Calculated properties

| Formula | Symmetry | System | Method | Calculated lowest direct bandgap [eV] |
|---|---|---|---|---|
| Ba2GaVO6 | Fm-3m | lattice parameters set to Ba2GaTaO6 values | r2SCAN0+SOC | 3.714 |